Computed values

| Compound | Symmetry | Case | Method | Result | experimental value |
|---|---|---|---|---|---|
| CdCs3H5 | I4/mcm | - | HSE06 | calculated widest gap near the Fermi level 3.655 eV; calculated gap between filled and empty levels 3.655 eV | - |
| CuO | P42/mmc | Te substituting for Cu, 1 in 16 | PET-OMat-S (machine-learned potential) | substitution energy 0.59 eV | - |
| Mo3STe7Ti | Pm | Cl_Te (site 1 of 7), 1 in 14 | rVV10 | substitution energy -0.53 eV | - |
| Rb2NbSeCl5 | I4mm | Mo substituting for Nb, 1 in 4 | r2SCAN | net spin moment of the cell 0.999 μB; largest spin moment on one atom 1.068 μB | - |
| CoRu5Sc6(001) slab | Immm | 13.4 Å film | r2SCAN | density of states within about 0.2 eV of the Fermi level 0.614 states/eV per atom | - |
| InAlN2 | Cm | - | HSE06 | calculated widest gap near the Fermi level 2.453 eV; calculated gap between filled and empty levels 2.453 eV | Al0.5In0.5N (alloy, wurtzite, P63mc): optical gap = 2.56 eV (film, sputtered on sapphire, degenerate n-type 10^20-10^21 cm-3, Burstein-Moss shifted) |
| AsGaMg | C2 | - | r2SCAN+D3(BJ)-ATM | formation energy -0.42 eV per atom | - |
| BCLi(11-20) slab | P63/mmc | 6.9 Å film | PBEsol | calculated band gap 1.13 eV | - |
| Mn5Ti4W(101) slab | P4/mmm | 11.6 Å film | PBEsol | net magnetic moment 0.34 μB per atom | - |
| Cd3Se2Te | P31m | Ga_Cd (next to 4 Se), 1 in 18 | r2SCAN | substitution energy 1.10 eV | - |
| ilmenite-type MgO3Si | - | Hf_Mg, 1 in 14 | PBEsol | substitution energy 5.09 eV | - |
| Be5MnTe6 | Cm | - | HSE06 | transverse speed of sound in a polycrystal 2.589 km/s; elastic Debye temperature 297.2 K | - |